{"formula": "V3W5", "sg": "P4/mmm", "case": "neutral V vacancy (site 1 of 2), 32-atom cell, V-rich", "xc": "r²SCAN+D3(BJ)", "remark": "doubtful: it includes the strain energy of another functional's geometry", "defect formation energy [eV]": 4.71}